First-principles data

Task: estimate the r²SCAN ΔSCF on r²SCAN+rVV10 geometries result for an F atom (in a molecule with no bond to the surface; bonded to Cl) of intact adsorbed ClF3 on trimethylsilylated α-cristobalite SiO₂(101) (2.4 OSiMe3/nm², 2.4 OH/nm²) (at a coverage of 0.61/nm²) (remark: not checked against measurements; one of several forms of this termination; at best metastable, as a reacted form is lower; less sure, as electrons probably drifted into a level that the hole pulls down; a charge-transfer final state, so the main line may lie higher).
Answer: F 1s core-level binding energy shift ΔEB referenced to F in the 1.61 Å F–Cl bond of the free ClF₃ molecule -2.75 eV and final-state (screening) part of the F 1s shift (relative to F bonded to Cl in gaseous ClF3, 1.61 Å from its heavy neighbour) -1.96 eV